compound, space group, case, theory, remark, result
wurtzite-type GaN with zinc substituted on 4.17% and zirconium on 4.17% of the cation sites, -, "stress-free, one quasi-random Ga44Zn2Zr2N48 cell, single domain", r²SCAN+rVV10, -, "clamped-ion e33 -0.90 C/m²; e33^int 1.82 C/m²; elastic stiffness coefficient C33, clamped-ion contribution 446 GPa"
alpha-quartz silica, -, "Vac_O–Mg_Si pair, charge +1, spin 1/2, about C1 symmetry, nucleus: O with 1 Si at 1.57 Å and 1 Mg at 1.80 Å, 2.82 Å from the atom with the most spin", DFT-HSE06, "HSE06, which gave the structure, may spread the hole too far", Fermi contact hyperfine coupling a_iso of ¹⁷O -12.4 MHz; b(¹⁷O) in A∥ = a + 2b -8.56 MHz; ¹⁷O quadrupole coupling constant -2.44 MHz; electric field gradient asymmetry parameter 0.04; atomic spin population (Voronoi partitioning) 0.051 electrons; s-projected spin magnetization within the atom's PAW sphere 0.002 electrons
α-Al2O3, R-3c, "F on O's site, charge +1, C2 symmetry", PBEsol at r²SCAN's lattice, -, average distance between the defect F atom and 2 neighboring Al atoms 1.939 Å
amorphous-phase InGaZnO4, -, "Ga atom (bonded to 4 O at 1.82 to 1.88 Å), defect-free, quenched sample 3", HSE06 on r²SCAN geometries, "such values missed their lab check; a learned potential made the glass; the sign means little, as η is near 1", NQCC C_Q for Ga-71 -10.5 MHz
rhodium, Fm-3m, "cleavage along a (111) plane doped with As at Rh sites, 4.0 As per nm² or 1 per 4 primitive cells of the plane, neutral cell, cut between atomic planes 2.19 Å apart", DFT-r2SCAN, not checked against measurements, rigid ΔW_sep per As atom (doped minus pure crystal) -1.28 eV; σ_max of the rigid traction–separation curve 28.4 GPa; relative change in cohesive strength (peak traction) vs. the pure crystal -17.9 %
clean Ru(0001) surface, -, "surface Ru atom (bonded to 9 Ru, and to N of the adsorbate; 0.1 Å above the adsorbate-free surface's top heavy atom) beside reacted SiMe3(NHSiMe3) (split into C5H16NSi2 (on Ru) and CH3 (on Ru)), coverage 0.99 per nm²", PBEsol ΔSCF on r²SCAN+rVV10 geometries, "its lab check passed, but had no case like this; other products may be lower", BE(Ru 3d5/2) relative to the Fermi edge with single-line experimental calibration 279.85 eV; Ru 3d5/2 chemical shift referenced to the substrate's own Ru 3d5/2 line -0.14 eV
beta-silicon nitride, -, "Sb_N, on the N site with 3 Si neighbours at a mean 1.74 Å, net spin 0 μB at charge +2 and 1 μB at charge +1, in a metastable form at charge +2", DD-r²SCAN, "it has rearranged away from the named sites; one charge is never the lowest (negative U); such barriers missed their lab check, and real ones can be far lower", electron capture barrier from Marcus theory (initial charge state +2) 2.09 eV; classical barrier for hole capture at charge state +1 (configuration-coordinate diagram) 0.27 eV; Marcus barrier for hole capture in charge state +1 0.23 eV
"hydroxylated monoclinic HfO2(-111), with 2.3 terminal OH and 2.3 bridging OH per nm²", -, "surface O atom (bonded to 2 H and Hf; donating an H bond to O; 0.4 Å above the adsorbate-free surface's top heavy atom) beside reacted HCOOH (split into CHO2 (on Hf) and H (on O)), coverage 0.76 per nm²", HSE06 ΔSCF on r²SCAN+rVV10 geometries, "its lab check passed, but had no case like this; other products may be lower", "O 1s core ionization energy (relative to the vacuum level of the surface with no adsorbate, calibrated using one experimental peak) 538.48 eV; O 1s chemical shift referenced to the substrate's own O 1s line 3.28 eV"
fcc Ir(111)/C/fcc Ir(111) junction with 12.1 C atoms per nm², -, "listed from the bottom up, close-packed rows parallel, the two leads aligned", DFT-r2SCAN, an idealized interface; a lower structure may exist, "q_Bader(C), interlayer average -0.45 e; minimum C-Ir distance 1.94 Å"
native copper oxide modeled as Cu2O(100) with 5.6 bridging OH nm⁻², -, "MoCl5 adsorbed on a full inhibitor layer of butylphosphonic acid (bound by BuPO3H2 + OH* → PC4H10O3* + H2O; 5.6 per nm²), less one molecule per cell,, 1.43 nm² cell", rev-vdW-DF2//r²SCAN+rVV10, "not checked against measurements; its electronic state is in doubt; the adsorbed precursor is ionized, so this holds only at about one per cell; the reference layer relaxed to a lower form", E_ads of the molecule (negative = bound) -0.94 eV
atomic Cl adsorbed on Al/Ni-terminated NiAl(110), -, -, optB88-vdW//rev-vdW-DF2, the same calculation in rev-vdW-DF2 missed its lab check on binding energies, adsorption free energy in the harmonic approximation at 200 °C and 10 Pa -2.31 eV; adsorption free energy in the harmonic approximation at 300 °C and 10 Pa -2.11 eV; adsorption free energy in the harmonic approximation at 400 °C and 10 Pa -1.91 eV
gas-phase reaction SeH(OMe) → Se + MeOH, -, -, PBE0-D3(BJ), not checked against measurements, "ΔH_rxn at 298 K 97.2 kJ/mol; entropy of reaction, ΔS_rxn (T = 298 K, P = 1 bar) 116 J/(mol K)"
a free-standing (001) film of 6 cation layers cut from polar orthorhombic (Pca21) Hf0.5Zr0.5O2, -, "polar axis c, Hf and Zr in alternate planes, 1×2 cell, with 2 × (OH⁻ added on the positive face and H⁺ added on the negative face) per 53 Å² cell", PBEsol on r²SCAN+rVV10 geometries, not checked against measurements, "surface energy σ (mean of both faces, relative to the crystal and free H2O at 0 K) 1.1 J m⁻²; energy above the monoclinic bulk (space group P21/c), with H2O referenced to the free molecule at 0 K 364.8 meV per cation; energy of the uncleaved crystal above the bulk monoclinic phase (space group P21/c) 55.8 meV per cation"
single Ru impurity atom in a borosilicate glass of composition four B to 15 Si, -, mean over cells' lowest sites, DD-PBE0 on r²SCAN geometries, not checked against measurements; the glass is a bond-switching model, charge-state transition level (3+/2+) referenced to the VBM 1.01 eV; charge-state transition level (2+/+) referenced to the VBM 3.80 eV; charge-state transition level (+/0) referenced to the VBM 7.00 eV; acceptor ionization energy (0/−) 7.63 eV
amorphous In-Ga mixed oxide with a molar In-to-Ga ratio of 3:1, -, "O atom (bonded to 2 In and 1 Ga; 2.84 Å from the defect) at an O vacancy (charge 0; the missing O was bonded to 2 In and 1 Ga; nearest metals Ga at 1.6 Å, In at 2.0 Å, In at 2.2 Å, Ga at 3.0 Å and In at 3.5 Å)", DFT-r2SCAN, such values missed their lab check; a learned potential made the glass, ¹⁷O quadrupolar coupling constant C_Q 5.22 MHz; quadrupolar asymmetry parameter ηQ 0.41
the gas-phase dissociation SnCl2(NH2) → SnCl2 + NH2, -, -, B2GP-PLYP-D3(BJ)//ωB97X-D3(BJ), not checked against measurements, BDE at 0 K 1.18 eV
"Si0.5Ge0.5(100)-(2×1), with one H on each dimer atom versus amorphous HfO2 with 6.7 OH per nm²", -, "initial uptake of tetrakis(dimethylamido)hafnium with no inhibitor, precursor at 10 Pa", transition-state theory on ωB97M-V//r²SCAN+rVV10 (no better than guessing on published processes), "r2SCAN+rVV10 missed its lab check on sticking probabilities; first steps on ideal surfaces, not a film's selectivity; one patch of a glass that a learned potential made; this approach missed its lab check on selectivity; uptake on H-terminated SiGe may be too low", log10 of the uptake rate on H-terminated SiGe over that on HfO2 (150 °C) -4.4; log10 of the uptake rate on H-terminated SiGe over that on HfO2 (250 °C) -4.8; log10 of the uptake rate on H-terminated SiGe over that on HfO2 (350 °C) -5.0
polar orthorhombic (Pca21) HfO2 with Gd on 6.25% of the cation sites and compensating vacancies on 1.56% of the O sites, -, "(001) film at -1% biaxial strain, one quasi-random Hf30Gd2O63 cell", DFT-r2SCAN, not checked against measurements, unit-cell parameter a 5.214 Å; lattice constant b 4.999 Å; lattice constant c 5.125 Å
W_2 cluster on the clean GaN(10-10) surface, -, "lowest form found, unreacted with the surface", rev-vdW-DF2, the same calculation in r2SCAN+rVV10 missed its lab check; rests on an intact structure that is metastable against reacting with the surface, "cluster binding energy per atom vs. separated adatoms on the surface (positive = bound) 0.62 eV; adatom detachment energy (one atom, final state an isolated adatom) 1.25 eV; energy per atom relative to the bulk metal 3.15 eV; per-atom atomisation energy of the adsorbed cluster into gas-phase atoms, leaving the clean slab 5.58 eV"
elementary step RuCl4* + AlH3* → AlH3Cl* + RuCl3* on Al-terminated RuAl(100), -, -, harmonic transition-state theory on RPBE//rev-vdW-DF2, a bond is so stretched that an adsorbate may be little more than its pieces, "log10 of the site-normalized backward rate constant in s⁻¹ at unit coverages, 300 °C -0.8"
Ga + Mo system (two neutral atoms in free space), -, "lowest electronic state found, spin-unrestricted", scalar-relativistic r²SCAN, -, ⟨S²⟩(R = 0.7 Å) 0.76; ⟨S²⟩(R = 0.8 Å) 0.76; ⟨S²⟩(R = 0.9 Å) 0.75; ⟨S²⟩(R = 1 Å) 0.75; ⟨S²⟩(R = 1.1 Å) 0.76; ⟨S²⟩(R = 1.2 Å) 0.76
free-standing single layer of 1T-HfS2 with one adsorbed sulfur atom, -, -, r²SCAN+rVV10 + SOC, one charge is never the lowest in HSE06 (negative U); such values missed their lab check, acceptor ionization energy (0/−) 2.20 eV; charge-state transition level (0/−) under the CBM -0.64 eV; (0/-1) charge transition level relative to the vacuum level -4.44 eV; charge-state transition level (−/2−) referenced to the VBM 1.20 eV; charge-state transition level (−/2−) under the CBM 0.37 eV; (-1/-2) charge transition level relative to the vacuum level -5.44 eV
atomic S adsorbed on bare anatase TiO2(101), -, coverage 0.86 per nm², r²SCAN+rVV10, -, Bader net charge on the adsorbed molecule or its fragments 0.24 e; adsorbate-induced shift of the vacuum level 0.03 eV; absolute value of the Hirshfeld magnetic moment on the adsorbate 0.00 μ_B
gas-phase dissociation GeCl2(NCMe) → GeCl2 + MeCN, -, NCMe: acetonitrile, CCSD(T)//ωB97X-D3(BJ), not checked against measurements, BDE at 0 K 0.45 eV
reaction SiOCH(CH2N(CH3)2)(CH3)* → dmap* + Si* on Si-terminated NiSi2(111), -, dmap: 1-dimethylamino-2-propoxide, harmonic transition-state theory on optB88-vdW//rev-vdW-DF2, the same calculation in rev-vdW-DF2 missed its lab check on barriers; no saddle was found on the path, "decadic logarithm of the forward rate coefficient in s⁻¹ at 200 °C 12.4; decadic logarithm of the forward rate coefficient in s⁻¹ at 300 °C 12.6; decadic logarithm of the forward rate coefficient in s⁻¹ at 400 °C 12.8; log10 of the site-normalized backward rate constant in s⁻¹ at unit coverages, 300 °C 7.2"
"Ir/o-Hf0.5Zr0.5O2/Ir stack in short circuit ((001)-oriented Pca2_1 film, (111)-oriented metal)", -, "8 cation planes thick, ordered alloy, fcc Ir strained to fit the film, abrupt single-domain model, polarization counted from cubic fluorite", TASK on r²SCAN+rVV10 geometries, the same calculation in HSE06 missed its lab check; the electrode is strained by up to 6.7%, φBn at the interface where P points from the electrode into the film 3.32 eV; electron barrier height for polarization directed toward the interface 3.47 eV; hole barrier Φh at the interface with negative bound polarization charge 2.04 eV; p-type Schottky barrier with polarisation pointing towards the interface 1.90 eV
S at the coincidence interface of Cu(111) with Al-terminated wurtzite AlN(0001), -, "one solute atom per 0.72 nm², matched at 13:9 surface cells, rotated by 13.9°, AlN strained by -2.2% and -2.2%", DFT-r2SCAN, "not checked against measurements; an idealized interface, with no sites tried inside the AlN; the conductor would break within itself first", "free-surface segregation energy of a substitutional solute in copper, segregated to the Cu fracture surface (negative if bound) -2.21 eV"
Li + Mn system (two neutral atoms in free space), -, "lowest electronic state found, relative to the separate atoms", scalar-relativistic LDA, not checked against measurements, E_int at R = 0.07 Å 9423.9 eV; E_int at R = 0.1 Å 5557.5 eV; E_int at R = 0.125 Å 3908.7 eV; E_int at R = 0.15 Å 2887.7 eV; E_int at R = 0.2 Å 1710.1 eV; E_int at R = 0.25 Å 1073.0 eV
the reaction ZnCl2* → ZnCl* + Cl* on Ni(111), -, -, optB88-vdW//rev-vdW-DF2, the same calculation in rev-vdW-DF2 missed its lab check, barrier height from the adsorbed reactant to the transition state 0.06 eV; transition-state energy relative to the gas-phase reactant -1.69 eV
bare Mo(110), -, "H2O adsorbed on a full inhibitor layer of ethanol (bound by EtOH → C2H5O* + ½ H2; 5.9 per nm²), 1.54 nm² cell, gas at 10 Pa", transition-state theory on r²SCAN+rVV10, this method missed its lab check on layers' densities and losses; includes a rearrangement of the surface; the reference surface relaxed to a lower form, "log10 θeq of the intact molecule at 250 °C, neglecting reactions -6.6"
lone lithium atom on a free-standing one-layer 1H-MoTe2 membrane with one missing Te atom in the top face, -, -, r²SCAN+rVV10, not checked against measurements, "top-to-bottom penetration barrier (Eb) from the as-landed adsorbed state 2.46 eV; penetration barrier from below, relative to the landing site 1.90 eV"
titanium carbide, Fm-3m, "cobalt impurity atoms dissolved, rich limits set by the pure elements or spontaneous vacancies, ignoring other compounds", PBEsol on r²SCAN geometries, not checked against measurements, "equilibrium Ea for interstitial diffusion from the ground-state site, Ti-rich 3.44 eV; equilibrium Ea for interstitial diffusion from the ground-state site, C-rich 4.11 eV"